Calculated properties

We ran PW91 on GeScInTe4 [R3m, No. 160] and found that its density of electronic states g(E) within roughly 0.2 eV on either side of the Fermi level is 0.345 states/eV per atom.